Simulation summary

LaPdIrO6 (space group P-31c)
functional: r2SCAN
largest magnetic moment from the spin density integrated over an atomic sphere: 0.79 μB